DFT results

Within PBEsol, the (110) surface of Ge (Ia-3) (7.4 Å film, hydrogen-capped) is found to have a surface energy relative to the bulk and H2 molecules of 0.415 J/m².